Calculated properties

## Zn$_4$Sn$_4$PNAs$_6$ (space group P1)
PET-OMat-S (machine-learned potential) results
isotropic aggregate V$_S$: 2.430 km/s
Debye temperature Θ$_D$ from the average sound velocity: 279.2 K